First-principles data

Within PBEsol+SOC, Cs2PuO2Cl4 (dicesium plutonyl tetrachloride) (space group C2/m, monoclinic) is found to have a largest spin moment on one atom of 1.880 μB and a largest orbital moment on one atom, in size of 1.839 μB.
Ca2NiN2 (space group I4/mmm, tetragonal) was studied in HSE06 hybrid DFT, where its largest spin moment on one atom equals 1.248 μB.
Within B3PW91, double perovskite La2FeCoO6 (space group R-3, rhombohedral) (uniaxial ε_[0001] = -2.25%, ε⊥ = 0) is found to have a largest spin moment on one atom of 4.063 μB.
Within HSE06 hybrid DFT, ScCo (space group Cmcm) (on the lattice of YCo) is found to have a largest spin moment on one atom of 1.683 μB.